{"formula": "InAl₂NP₂", "sg": "I4̄m2", "case": "neutral Al antisite on the P site (AlP), 30-atom cell, from the pure elements", "xc": "LDA", "remark": "doubtful: it includes the strain energy of another functional's geometry", "formation enthalpy [eV]": 3.11}
{"formula": "ZrIr3B4", "sg": "P63/m", "xc": "BEEF-vdW", "density of states within about 0.4 eV of the Fermi energy [states/eV per atom]": 0.272}
{"formula": "B2 CoGa", "sg": "Pm-3m", "case": "W substituting for Ga, 1 in 16", "xc": "MS-PBEl", "density of states within about 0.4 eV of the Fermi energy [states/eV per atom]": 0.448, "spin polarization ratio near the Fermi energy [%]": 31.04, "M_tot per cell [Bohr magnetons]": 8.124, "maximum local spin moment [Bohr magnetons]": 0.695}
{"formula": "Mg-Ir compound Mg₆Ir", "sg": "Cmcm", "case": "neutral C interstitial (Cᵢ), 42-atom cell", "xc": "r²SCAN+D3(BJ)+SOC", "density of states within about 0.4 eV of the Fermi energy [states/eV per atom]": 0.403}
{"formula": "Zr3In", "case": "(0001) film, about 10 Å thick", "xc": "HSE06", "E_vac − E_F [eV]": 4.04}
{"formula": "InAl₃As₃Sb", "sg": "C2", "case": "neutral As antisite on the Al site (AsAl) (next to 2 As and 2 Sb), 48-atom cell", "xc": "DD-RSH-CAM", "theoretical largest E_g near the Fermi energy [eV]": 0.560, "theoretical energy gap between occupied and unoccupied states [eV]": 0.506}
{"formula": "CuIn4AlSe8", "sg": "P-42m", "case": "S substituting for Se (next to 1 Al and 2 In), 12.5% S", "xc": "HSE06", "cell length a [Å]": 5.819, "lattice parameter c [Å]": 11.30, "mean dopant-site bond length (CN = 3) [Å]": 2.461, "volume change per atom [%]": -1.413}
{"formula": "yttrium platinum telluride (Y₅PtTe₄)", "sg": "I4/mmm", "case": "(110) slab, 8.9 Å film", "xc": "r2SCAN", "density of states within about 0.2 eV of the Fermi energy [states/eV per atom]": 0.657}
{"formula": "Lu-Ag-Sn compound LuAgSn", "sg": "P6₃mc", "xc": "PBEsol", "volume per atom [Å³/atom]": 22.1}
{"formula": "Ca₆GeO₈", "sg": "Fm3̄m", "case": "neutral Li interstitial (Liᵢ), 30-atom cell, from the pure elements", "xc": "r2SCAN", "formation enthalpy [eV]": -0.15}
{"formula": "(100) ZrPS surface", "sg": "P4/nmm", "case": "7.1 Å film", "xc": "r2SCAN", "theoretical bandgap energy [eV]": 0.23}
{"formula": "tin germanide (Sn₃Ge₅)", "sg": "Fmm2", "case": "Si at the Ge position (SiGe) (site 2 of 3), 1 in 20", "xc": "HSE06", "substitution energy E_sub [eV]": 0.19}
{"formula": "indium gallium aluminum antimonide (InGa₅AlSb₇)", "sg": "P1", "case": "middle pair", "xc": "PET-OMAD-S (machine-learned potential)", "E_int of the pair (< 0 for attraction) [eV]": -0.038}
{"formula": "Sc4PSe2S", "sg": "P2/m", "xc": "PBEsol", "density of states within about 0.4 eV of the Fermi energy [states/eV per atom]": 0.444}
{"formula": "Au₂N₄TeSe", "sg": "P1", "xc": "PET-OMat-S+D3(BJ) (machine-learned potential)", "remark": "doubtful: it relaxed to a cell whose proportions differ from the given one's by over 8%", "bulk modulus B_0 [GPa]": 9}
{"formula": "Mg-Ag-Zn compound MgAg₅Zn₂", "sg": "I4/mcm", "case": "neutral Zn antisite on the Mg site (ZnMg), 32-atom cell", "xc": "r²SCAN-L", "density of states within about 0.4 eV of the Fermi energy [states/eV per atom]": 0.270}